Simulation summary

## TlCuAgInCl6 in R3
PET-OMat-S (machine-learned potential) results
average volume per atom: 29.5 Å³ per atom

## ordered InAs0.8Sb0.2 in #160
PBEsol results
average volume per atom: 29.4 Å³ per atom